Calculations on AuGeSb in P2_13, #198 with HSE06 yield a V/N of 22.0 A^3/atom.
With PBEsol, we obtain for Ga5InSb4As2 in P1, #1 a V/N of 27.4 A^3/atom.